First-principles data

Formula & Symmetry & Case & Functional & Remark & Result \\
\hline
In$_2$BSb$_3$(100) slab & I-4m2 & slab thickness = 8.5 Å & r2SCAN+SOC & doubtful: it includes the strain energy of another functional's geometry & surface energy 0.38 J/m2 \\
TlThTe$_2$Br(010) slab & P2$_1$/m & slab thickness = 6.7 Å & r2SCAN+SOC & doubtful: it includes the strain energy of another functional's geometry & surface energy 0.38 J/m2 \\
In$_7$N$_6$As & P1 & neutral N-site vacancy (site 3 of 6), 28 atoms per supercell, pure elements as reference & PET-OMat-S (machine-learned potential) & - & formation energy 0.98 eV \\
PdNi$_4$Cu$_2$ & Cm & - & DFT-PBEsol & - & spin polarisation near the Fermi level -45.24 %; largest spin moment on one atom 0.561 μB; energy of mixing from Cu2Pd5 and Cu2Ni5 in the C2/m structure 20.02 meV/atom \\
NiRu$_2$Mo & - & (100)-oriented film, ~8 Å thick ({11-20} of the parent hexagonal lattice) & DFT-PBEsol & - & work function 4.49 eV \\
PbHgSr & Cmc2$_1$ & Ta incorporated on the Sr sublattice, 1 out of 8 & DFT-PBEsol & - & substitution energy 4.87 eV \\
WNiO$_4$ & P2/c & Fe incorporated on the Ni sublattice, 1 out of 4 & DFT-HSE06 & doubtful: it includes the strain energy of another functional's geometry & substitution energy -0.11 eV \\
VCsCl$_6$(110) slab & F-43m & slab thickness = 17.7 Å & BEEF-vdW & doubtful: it includes the strain energy of another functional's geometry & surface energy 0.11 J/m2 \\